[DFT (PBEsol)] tungsten aluminum germanide W2Al3Ge (Amm2) (remark: doubtful: the cell and its end members may not have kept one structure): mixing enthalpy with respect to I4/mmm WGe2 and I4/mmm WAl2 = -30.20 meV atom⁻¹